Task: estimate the r2SCAN result for the (100) surface of ZrNb9 (P4/m).
Answer: surface energy 2.1 J/m2

Q: What does r2SCAN+U give for MgO7V3 (#59)?
A: The formation energy is -2.6 eV/atom.

Q: What does r2SCAN+rVV10 give for the (112) surface of Ba4PtBi2 (I-42d)?
A: The surface energy is 0.5 J/m2.

Q: What does DD-r2SCANH with spin-orbit coupling give for Ag4CuI5 (P-1)?
A: The excess of the least direct gap over the band gap by DD-r2SCANH is 0.00 eV.

Task: estimate the r2SCAN result for B8LiV3 (#191) (spin-orbit: if heavy).
Answer: logarithmic mean energy of the phonons that couple in r2SCAN, with any correction for spin-orbit coupling 44.5 meV and product of λ and the phonons' mean square energy in r2SCAN, with any correction for spin-orbit coupling 903 meV²

Task: estimate the r2SCAN result for Ge4Mo3N9 (P-6m2).
Answer: shear modulus 73 GPa and Young's modulus 179 GPa

Task: estimate the Boltzmann equation in the hybrid HSE06 result for ZnAl2GeN4 (I-42m).
Answer: share of the lattice thermal conductivity that is tunnelling between modes at 300 K by the Boltzmann equation in HSE06 0.20 %, ratio of the best direction's lattice thermal conductivity to the worst's at 300 K by the Boltzmann equation in HSE06 1.11, lattice thermal conductivity in HSE06 at 300 K in the worst direction 75.0 W/(m K), mean width of the phonons, as a share of their frequency, at 300 K by the Boltzmann equation in HSE06 0.43 % and mean lattice thermal conductivity at 300 K by the Boltzmann equation in HSE06 80.77 W/(m K)

Task: estimate the r2SCAN result for CN3Zr4 (#194).
Answer: net magnetic moment 0.0 μB/atom